First-principles data

crystal & space group & theory & result \\
\hline
ordered Hf0.5Zr0.5Sn3S8 & Cm & r²SCAN+D3(BJ) & density ρ 4.513 g cm⁻³; mean NN distance 2.560 angstrom; a 47.92 angstrom; b-axis length 3.660 angstrom; c 6.328 angstrom; conventional unit-cell parameter β 97.59 degrees \\
KYSiSe4 & P2_1 & HSE06 & density ρ 3.919 g cm⁻³; mean NN distance 2.508 angstrom; a 6.686 angstrom; b-axis length 6.951 angstrom; c 9.023 angstrom; conventional unit-cell parameter β 107.5 degrees \\
Li6Sn2SiF18 & P3 & HSE06 & density ρ 3.576 g cm⁻³; mean NN distance 1.883 angstrom; a 8.626 angstrom; c 4.678 angstrom; average distance from Sn to its 6 nearest neighbors 1.967 angstrom; average distance from Si to its 6 nearest neighbors 1.696 angstrom \\
Pb3Zr2SnO9 & Cm & r2SCAN & density ρ 8.180 g cm⁻³; mean NN distance 2.116 angstrom; a 10.27 angstrom; b-axis length 5.860 angstrom; c 7.196 angstrom; conventional unit-cell parameter β 90.60 degrees \\